Simulation summary

crystal	system	functional	remark	result
clean Co(0001)	Ga atom (in C2H6Ga; bonded to 2 C, and to 3 Co of the surface) of the adsorbed product of the step GaMe3 → GaMe2* + Me*, at a coverage of 1.19/nm²	PBEsol ΔSCF on r2SCAN+rVV10 geometries	not checked against measurements; the product may have lower forms	work-function-corrected Ga 2p3/2 core-level shift relative to Ga bonded to 3 C in gaseous GaMe3 (adsorbate-free surface Φ added) -1.88 eV
clean In0.5Ga0.5As(110) surface	Ga atom (in C2H6Ga; bonded to 2 C, and to As of the surface) of reacted GaMe3 (split into C2H6Ga (on As) and CH3 (on Ga)), at a coverage of 0.69/nm²	HSE06 ΔSCF on r2SCAN+rVV10 geometries	not checked against measurements; the alloy is an ordered stand-in; other products may be lower	Ga 2p3/2 binding energy minus that of Ga bonded to 3 C in gaseous trimethylgallium -0.85 eV
clean GaAs(110) surface	surface Ga atom (bonded to 3 As, and to Cl of the adsorbate; 0.5 Å below the adsorbate-free surface's top heavy atom) beside intact adsorbed ZrCl4, at a coverage of 0.74/nm²	r2SCAN ΔSCF on r2SCAN+rVV10 geometries	its lab check passed, but had no case like this	XPS chemical shift of Ga 2p3/2 from the substrate component 0.22 eV; initial-state contribution to the substrate-referenced gallium 2p3/2 binding-energy shift -0.04 eV; core-hole screening contribution to the Ga 2p3/2 BE shift relative to the substrate signal 0.26 eV
clean GaN(10-10) surface	surface Ga atom (bonded to 3 N, and to O of the adsorbate; 0.1 Å above the adsorbate-free surface's top heavy atom) beside reacted H2O (split into OH (on Ga) and H (on N)), at a coverage of 1.01/nm²	HSE06 ΔSCF on r2SCAN+rVV10 geometries	its lab check passed, but had no case like this; other products may be lower	XPS chemical shift of Ga 2p3/2 from the substrate component 0.19 eV
α-cristobalite SiO2(101) surface with 4.9 single silanol groups per nm²	Ga atom (in CH5GaN; bonded to N and C, and to 2 O of the surface) of the adsorbed product of the step O-GaMe2* + NH3 → O-GaMe(NH2)* + CH4 (earlier: GaMe3 binds at O-H and loses Me as CH4), at a coverage of 0.61/nm²	PBEsol ΔSCF on r2SCAN+rVV10 geometries	not checked against measurements; the product may have lower forms	Ga 2p3/2 binding energy minus that of Ga bonded to 3 C in gaseous trimethylgallium 0.44 eV
hydroxyl-terminated MgO(111) with 13.1 bridging OH groups per square nanometer	Ga atom (bonded to 3 C, and to O of the surface) of intact adsorbed GaMe3, at a coverage of 1.09/nm²	HSE06 ΔSCF on r2SCAN+rVV10 geometries	not checked against measurements	Ga 2p3/2 binding energy minus that of Ga bonded to 3 C in gaseous trimethylgallium -3.54 eV
bare W(110)	Ga atom (bonded to 3 C, and to 3 W of the surface) of intact adsorbed GaMe3, coverage 0.88 per nm²	RPBE ΔSCF on r2SCAN+rVV10 geometries	not checked against measurements; at best metastable, as a reacted form is lower	work-function-corrected Ga 2p3/2 core-level shift relative to Ga bonded to 3 C in gaseous GaMe3 (adsorbate-free surface Φ added) -2.19 eV
hydroxylated rutile SnO2(110) with 4.7 terminal and 4.7 bridging OH per nm²	Ga atom (in CH4GaO; bonded to O and C, and to 2 O of the surface) of the adsorbed product of the step O-GaMe2* + H2O → O-GaMe(OH)* + CH4 (earlier: GaMe3 binds at O-H and loses Me as CH4), at a coverage of 0.78/nm²	r2SCAN ΔSCF on r2SCAN+rVV10 geometries	not checked against measurements; the product may have lower forms	Ga 2p3/2 binding energy minus that of Ga bonded to 3 C in gaseous trimethylgallium -0.29 eV; ground-state (initial-state) contribution to the Ga 2p3/2 binding-energy shift relative to Ga bonded to 3 C in gaseous GaMe3 0.47 eV; final-state effect on the Ga 2p3/2 core-level binding-energy shift relative to Ga bonded to 3 C in gas-phase Ga(CH3)3 -0.76 eV
hydroxylated β-Ga2O3(010), with 5.8 terminal OH and 5.8 bridging OH per nm²	surface Ga atom (bonded to 4 O, and to N of the adsorbate; 1.9 Å below the adsorbate-free surface's top heavy atom) beside the adsorbed product of the step O-Sn(NMe2)3* + H2O → O-Sn(NMe2)2(OH)* + HNMe2 (earlier: Sn(NMe2)4 binds at O-H and loses NMe2 as HNMe2), coverage 0.73 per nm²	PBEsol ΔSCF on r2SCAN+rVV10 geometries	its lab check passed, but had no case like this; the product may have lower forms	XPS chemical shift of Ga 2p3/2 from the substrate component 0.06 eV